Computed values

compound & space group & case & functional & result & measured \\
\hline
YFeIr & Imma & - & r2SCAN meta-GGA & density 10.77 g/cm³; energy above competing phases 3 meV/atom; cohesive energy 5.89 eV/atom; states at Fermi level 0.56 per eV per atom & - \\
KBrF4 & I4/mcm & - & r2SCAN meta-GGA & net magnetic moment 0.00 μB per atom & - \\
Pt2PdMg2Na & P4/mmm, No. 123 & compare: mixture & DFT-LDA & volume in LDA 15.57 Å³ per atom; formation energy in LDA -0.557 eV per atom & - \\
InCoK2H6 & Fm-3m, No. 225 & - & r2SCAN meta-GGA & density-of-states mass of the electrons 6.19 mₑ; electron mass in the lightest direction 0.43 mₑ; electron mass in the heaviest direction 0.43 mₑ; electrons' distance to the next band at their edge 0.79 eV; density-of-states mass of the holes 0.59 mₑ; hole mass in the lightest direction 0.20 mₑ & - \\
rutile TiO2 & - & - & G0W0 from r²SCAN & least direct gap by G0W0 from r2SCAN 3.38 eV; excess of the least direct gap over the band gap by G0W0 from r2SCAN 0.00 eV & smallest direct gap = 3.2 eV (rutile) \\
SeO2 & Ama2, No. 40 & - & r²SCAN+rVV10 & density 4.41 g/cm³; energy above competing phases 7 meV/atom; cohesive energy 3.55 eV/atom & SeO2 (selenolite, tetragonal, P42/mbc): density = 4.161 g/cm³ (299 K, X-ray diffraction) \\
Pb2O(SO4) & C2/m & - & r2SCAN meta-GGA & density 6.95 g/cm³; cohesive energy 4.37 eV/atom & density = 6.92 g/cm³ (298 K) \\
InPt2Y2 & P4/mbm, No. 127 & - & r2SCAN meta-GGA & density 10.31 g/cm³; energy above competing phases 31 meV/atom; cohesive energy 5.59 eV/atom; states at Fermi level 0.59 per eV per atom & - \\